Fe3PtCo2 (Cmmm); EAM (force field) (remark: without LO-TO splitting); highest Γ-point phonon frequency: 282 cm⁻¹
IBrCl2 (P-1, no. 2), at 8 gigapascals; rVV10 (remark: without LO-TO splitting); highest Γ-point phonon frequency: 308 cm⁻¹
Pd2BaP4 (I4/mmm, no. 139); r2SCAN (remark: without LO-TO splitting); highest Γ-point phonon frequency: 483 cm⁻¹
PtTa (P4/nmm, no. 129), under biaxial strain of +3% in the (100) plane, other dimensions fixed; EAM (force field) (remark: without LO-TO splitting); highest Γ-point phonon frequency: 129 cm⁻¹
cadmium metastannate (P2_1/m, no. 11), uniaxially strained by -1.5% along [010]; PBEsol (remark: without LO-TO splitting); highest Γ-point phonon frequency: 655 cm⁻¹
Pt2NbCd (P4/mmm, no. 123); optB86b-vdW (remark: without LO-TO splitting); highest Γ-point phonon frequency: 227 cm⁻¹
In2Al3As3Bi2 (Imm2), on the lattice of In2Al3As3Sb2; SevenNet-0 (machine-learned potential) (remark: without LO-TO splitting); highest Γ-point phonon frequency: 306 cm⁻¹
ordered AuAlSe0.5Te1.5 (P3m1, no. 156); rVV10 (remark: without LO-TO splitting); highest Γ-point phonon frequency: 378 cm⁻¹
In2Au3Ti (P4/mmm, no. 123); MACE-MPA-0 (machine-learned potential) (remark: without LO-TO splitting); highest Γ-point phonon frequency: 171 cm⁻¹
AuCuHgGeS4 (I-4); PBEsol (remark: without LO-TO splitting); highest Γ-point phonon frequency: 349 cm⁻¹
NiVSi (P6_3/mmc, no. 194); PBEsol (remark: without LO-TO splitting); highest Γ-point phonon frequency: 410 cm⁻¹
ScCuSe2 (I-42d, no. 122); PBEsol (remark: without LO-TO splitting); highest Γ-point phonon frequency: 282 cm⁻¹
silver tetracyanoborate (P-43m, no. 215), uniaxially strained by +2.25% along [111]; r2SCAN (remark: without LO-TO splitting); highest Γ-point phonon frequency: 2322 cm⁻¹
NiPdCaP2 (I-4m2, no. 119); PBEsol (remark: without LO-TO splitting); highest Γ-point phonon frequency: 415 cm⁻¹
Ca4PI5 (C2/m, no. 12); HSE06 (remark: without LO-TO splitting); highest Γ-point phonon frequency: 268 cm⁻¹
SrMgC2O6 (R-3); r2SCAN+D4 (remark: without LO-TO splitting); highest Γ-point phonon frequency: 1458 cm⁻¹
Zn2STe (P3m1), +1% uniaxial strain along [11-20]; r2SCAN (remark: without LO-TO splitting); highest Γ-point phonon frequency: 326 cm⁻¹
Cd3ZnSe2Te2 (R3m); Stillinger-Weber (force field) (remark: without LO-TO splitting); highest Γ-point phonon frequency: 270 cm⁻¹
InAgAu4 (C2/m, no. 12), +1.6% [001] uniaxial strain, lateral dimensions fixed; PBEsol (remark: without LO-TO splitting); highest Γ-point phonon frequency: 150 cm⁻¹
SnK2H6 (P-3m1, no. 164); r2SCAN (remark: without LO-TO splitting); highest Γ-point phonon frequency: 1604 cm⁻¹
Ag2CuSnS4 (I-4); HSE06 (remark: without LO-TO splitting); highest Γ-point phonon frequency: 340 cm⁻¹
ordered Ba0.5Ca0.5As (P-6m2, no. 187), uniaxially strained by -2% along [1-100]; LDA (remark: without LO-TO splitting); highest Γ-point phonon frequency: 230 cm⁻¹
alpha′-Ag3In (Pm-3m), +5.4% shear strain between [110] and [001]; HSE06 (remark: without LO-TO splitting); highest Γ-point phonon frequency: 152 cm⁻¹
MnPdLaGe2 (I-4m2, no. 119), at 20 gigapascals; PBEsol (remark: without LO-TO splitting); highest Γ-point phonon frequency: 287 cm⁻¹